Simulation summary

## ZnLiCu2La4Si4 in Imm2
DFT-PBEsol results
remark: doubtful: the cell and its end members may not have kept one structure
La2CuZnSi2–La2CuLiSi2 mixing energy (P-6m2 endmembers as reference): 0.707 meV per atom